compound & symmetry & method & result \\
\hline
NbCuO$_{3}$F & P$\bar{1}$ & r2SCAN+U & density 4.95 g/cm³; energy above competing phases 13 meV/atom \\
Sn$_{3}$SrS$_{4}$ & Pm & r2SCAN meta-GGA & density 4.65 g/cm³; energy above competing phases 36 meV/atom; cohesive energy 3.85 eV/atom \\
GaMgGdO$_{4}$ & Pnma & r2SCAN meta-GGA & density 6.93 g/cm³; energy above competing phases 86 meV/atom; cohesive energy 5.73 eV/atom \\
SnCuCa & Imm2 & r2SCAN meta-GGA & density 5.56 g/cm³; energy above competing phases 4 meV/atom; cohesive energy 3.58 eV/atom; states at Fermi level 0.34 per eV per atom \\